[r²SCAN] CaZnHgF6 (Imm2) (remark: doubtful): hole effective mass (harmonic mean over directions) = 4.813 m0